DFT results

Task: estimate the r2SCAN result for Sn_Ga with added H near the a-Al₂O₃/a-InGaZnO₄ interface (6.9 Å into the amorphous InGaZnO4 from interface 1) (remark: one site in one model; includes a wider rearrangement of the stack; not checked against measurements).
Answer: E_bind (> 0 if bound) relative to interstitial H 4.7 Å into amorphous InGaZnO₄, EF at VBM (a-InGaZnO₄) 0.11 eV, H binding energy relative to interstitial H 4.7 Å into a-InGaZnO₄, positive if bound, EF at midgap of a-InGaZnO₄ 0.11 eV and binding energy of H relative to interstitial H at 4.7 Å into the amorphous InGaZnO₄, positive for bound, EF at the a-InGaZnO₄ CBM 0.11 eV